With rev-vdW-DF2, we obtain for the band of the O-H stretch of OH bonded to Si (one mode per cell) at the reacting site after the step O-HfCl3* + iPrOH → O-HfCl2(OiPr)* + HCl (earlier: HfCl4 binds at O-H and loses Cl as HCl) on α-cristobalite SiO2(101) surface with 4.9 single silanol groups per nm² (1.6 nm² per periodic cell) (remark: such values missed their lab check in r2SCAN+rVV10; the product may have lower forms) a harmonic normal-mode frequency of 3652 1/cm.
Calculations on Mo(CO)6 adsorbed on fluorinated bixbyite In2O3(111) with 3.4 bridging F per nm² (0.56 intact molecules per nm²) with r2SCAN+rVV10 yield a shortest adsorbate–surface O–In distance of 2.61 Å, a largest adsorption-induced change in Mo-C bond length of -0.032 Å and a largest adsorption-induced change in C-O bond length of 0.013 Å.
With DD-r2SCAN, we obtain for fluorine incorporated on the carbon sublattice neighboring a fluorine interstitial (F_{C}–F_{i}) in 4H-SiC (space group P63mc) (at the k site of C, total magnetic moment 0 μ_B for q = +2 and 1 μ_B for q = +1) (remark: such values missed their lab check) a FWHM at 0 K of the luminescence from electron capture by a centre of charge +2 of 0.28 eV and a luminescence band width at 0 K for capture of a hole by the defect with charge +1 of 0.29 eV.
With r2SCAN + harmonic transition-state theory, we obtain for an O vacancy in the near-interface region of crystalline monoclinic HfO2(001) on amorphous SiO2 (6.0 Å into the amorphous SiO2 from interface 1, total charge 0, reaction: Si-Si + HCl → Si-Cl + H-Si) (remark: one path at one site in one model; only H's modes are counted; no tunnelling; not checked against measurements) a hydrogen-to-deuterium isotope effect on the backward reaction rate at 125 °C of 2.6 and a hydrogen-to-deuterium isotope effect on the backward reaction rate at 400 °C of 1.9.
Calculations on the band of the rock of CH3 bonded to Si (the 3rd highest in wavenumber of 3 such; one mode per cell) at the reacting site after the step N-H* + SiMe3(NMe2) → N-SiMe3* + HNMe2 on silicon (100)-(2×1) surface with one NH2 group and one hydrogen atom per dimer and the groups lined up on one side of the row (1.2 nm² per periodic cell) with rev-vdW-DF2 (remark: not checked against measurements; the product may have lower forms) yield an IR band intensity per simulation cell (electric field along the surface normal) of 0.1 km/mol.
With HSE06 ΔSCF on r2SCAN+rVV10 geometries, we obtain for a C atom (bonded to H and 2 C, and to Ga of the surface) of intact adsorbed Pt(MeCp)Me3 on bare GaAs (110) substrate (θ = 0.74 nm⁻²) (remark: not checked against measurements; partly dissociated, with a bond stretched by over 18%) a core-level C 1s binding-energy shift (relative to C bonded to H, 2 C and Pt in gaseous Pt(MeCp)Me3, 1.41, 1.43 and 2.33 Å from its heavy neighbours) of -1.32 eV.
Calculations on the aqueous-phase reaction of H2O with Ge(GeH3)(OH)2-GeH3 (Ge cluster model) that breaks the Ge-Ge bond (no further explicit waters, etchant at 1 mol/L, direct path with no adduct) with LC-ωPBE-D3(BJ)/SMD//B3LYP-D4 (remark: this method missed its lab check; the change with temperature is unreliable; ωB97M-V's barriers for Ge and SiGe are far above those from measured etch rates) yield a decadic logarithm of the Eyring–Polanyi rate per bond in s⁻¹ at 80 °C in neat water of -14.9 and a decadic logarithm of the Eyring–Polanyi rate per bond in s⁻¹ at 160 °C in neat water of -10.5.
Calculations on the reaction SiH2I2* → SiH2I* + I* on Si-terminated CoSi2(111) precovered with 0.7 iPr-dad per nm² (1.49 nm² cell, iPr-dad: 1,4-diisopropyl-1,4-diazabutadiene) with RPBE//rev-vdW-DF2 (remark: DFT didn't follow the whole path) yield a reverse activation barrier from the separately adsorbed products of 1.95 eV and an ETS relative to the gas-phase reactant of 1.07 eV.